[SOGGA] HfZrIr4Zn2 (#123), Sc incorporated on the Zr sublattice, 1 in 4 (remark: doubtful: it includes the strain energy of another functional's geometry): substitution energy E_sub = 0.0 eV